DFT results

RPA+rSE@PBEsol//r2SCAN+rVV10 gives CF2 on low-cristobalite SiO2(101) with OSiMe3 and OH densities of 2.4 and 2.4 per nm², respectively (coverage 0.61 per nm², intact) (remark: not checked against measurements; one of several forms of this termination; at best metastable, as a reacted form is lower in r2SCAN+rVV10) an adsorption energy (negative if bound) of -0.34 eV.
RPBE predicts that HCHO adsorbed on Ru(0001)-(2×2)-O with 0.25 ML O in hcp hollows (coverage 0.99 per nm², intact) (remark: not checked against measurements) has an adsorption energy (negative if bound) of -0.35 eV.
rev-vdW-DF2 predicts that H2 on (CH3)3CN/Mo(110) at a precoverage of 2.9 (CH3)3CN/nm² (1.75 nm² cell) (remark: this method missed its lab check on clean surfaces; an adsorbed state may be short-lived; it may split as it lands) has an adsorption energy E_ads (negative = bound) of -0.37 eV.
RPBE-D3//r2SCAN+rVV10 predicts that AlCl3 adsorbed on bare α-Al2O3(1-102) (coverage 0.82 per nm², intact) (remark: not checked against measurements; counts from the monomer, though the vapour can be largely dimers) has an adsorption energy (negative if bound) of -3.02 eV.
RPBE-D3//r2SCAN+rVV10 gives XeF2 adsorbed on chlorinated rutile TiO2(110), with 2.6 terminal Cl and 2.6 bridging Cl per nm² (coverage 0.87 per nm², intact) (remark: not checked against measurements; depends on the slab's thickness; at best metastable, as a reacted form is lower in r2SCAN+rVV10) an adsorption energy (negative if bound) of -0.69 eV.
r2SCAN+rVV10 predicts that AlHMe2 adsorbed on Si(100)-(2×1), with one OH and one H on each dimer, and every OH on the same side of the row (coverage 0.85 per nm², intact) (remark: not checked against measurements; counts from the monomer, though the vapour can be largely dimers) has an adsorption energy (negative if bound) of -1.45 eV.
r2SCAN+rVV10 gives trifluoroacetylacetone (enol) adsorbed on amorphous HfO2 with 6.7 OH per nm² (coverage 0.84 per nm², intact) (remark: not checked against measurements; one small patch, and a learned potential made the glass; at best metastable, as a reacted form is lower in r2SCAN+rVV10) an adsorption energy (negative if bound) of -1.33 eV.
r2SCAN+rVV10 predicts that NH3 adsorbed on Ge(100)-(2×1), with one SH and one H on each dimer, and every SH on the same side of the row (coverage 0.78 per nm², intact) (remark: not checked against measurements) has an adsorption energy (negative if bound) of -0.43 eV.
rev-vdW-DF2 predicts that atomic F adsorbed on Rh(111) precovered with 11.9 O per nm² (1.01 nm² cell) (remark: this method missed its lab check on clean surfaces) has an adsorption energy E_ads (negative = bound) of -3.24 eV and a ΔE_ads relative to the clean surface (positive = weaker adsorption) of 0.53 eV.
RPBE//rev-vdW-DF2 gives SiBr2Cl2 on the Si-terminated (021) facet of TiSi2 in the C49 structure (axis convention a < c < b) (remark: the same calculation in rev-vdW-DF2 missed its lab check) an adsorption energy E_ads (negative = bound) of 0.22 eV and a formation energy relative to HCl(g), SiH4(g), HBr(g) and H2(g) of -2.46 eV.
vdW-DF2 gives SiH2I2 adsorbed on TiN(111), with a full layer of O in the places of the next N, and H on one O in three (coverage 1.08 per nm², intact) (remark: not checked against measurements; an idealized termination) an adsorption energy (negative if bound) of -0.56 eV.
rev-vdW-DF2 predicts that SiH2(NEt2)2 adsorbed on bare Cu(111) (coverage 0.67 per nm², intact) (remark: the same calculation in r2SCAN+rVV10 missed its lab check) has an adsorption energy (negative if bound) of -1.30 eV.
rev-vdW-DF2 predicts that Nb(CH3O)5 on Si-terminated NbSi2(10-12) (remark: this method missed its lab check) has an adsorption energy E_ads (negative = bound) of -2.50 eV and a reaction energy to form it from solid niobium and gaseous CH4, H2O and H2 of 0.02 eV.
rev-vdW-DF2//r2SCAN+rVV10 gives MoO2Cl2 on the fully Si–H terminated 4H-SiC(0001) surface (coverage 1.02 per nm², intact) (remark: not checked against measurements) an adsorption energy (negative if bound) of -0.28 eV.
ωB97M-V//r2SCAN+rVV10 predicts that H2O on defective single-layer MoS2 (unsupported), with 1 in 16 S sites of the top S layer vacant (coverage 0.72 per nm², intact) (remark: not checked against measurements) has an adsorption energy (negative if bound) of -0.22 eV.
r2SCAN+rVV10//rev-vdW-DF2 gives SiH4 adsorbed on Ir(111) precovered with 7.8 Si per nm² (1.03 nm² cell) (remark: the same calculation in rev-vdW-DF2 missed its lab check on clean surfaces) an adsorption energy E_ads (negative = bound) of -0.24 eV.